## CuIn3 (space group P4/mmm), on the lattice of AgIn3
DFT-PBE results
ρ × λ parallel to the c axis: 10.47 10⁻¹⁶ Ω m²

## Ge5Si3 (space group P3m1)
Tersoff (force field) results
average volume per atom: 21.6 A^3/atom

## Hf2ZrS2Se4, sheet, +0.75% uniaxial strain in its plane, at right angles to a shortest lattice vector
DFT-r2SCAN results
lowest optical-branch frequency at the BZ center (negative for an imaginary mode): 53.75 cm-1

## Sn2Pt2S7Se (space group P3m1)
rev-vdW-DF2 results
enthalpy of formation: -0.46 eV per atom

## CdZnAl4O8 (space group Cm)
SevenNet-0 (machine-learned potential) results
enthalpy of formation: -2.40 eV per atom

## MoSTe (space group R3m)
r2SCAN+D3(BJ) results
cell length a: 3.350 angstrom
c lattice constant: 19.52 angstrom
density: 6.711 g/cm^3
average nearest-neighbour interatomic distance: 2.518 angstrom
shortest bond length from Te to its first coordination sphere: 2.708 angstrom
distance from Te to its farthest first-shell neighbor: 2.708 angstrom

## HfZr2TiO8 (space group P2/m)
DFT-r2SCAN results
shortest bond length from Hf to its first coordination sphere: 2.080 angstrom
distance from Hf to its farthest first-shell neighbor: 2.090 angstrom

## CoAgAl2 (space group P4/mmm)
DFT-PBEsol results
average volume per atom: 13.7 A^3/atom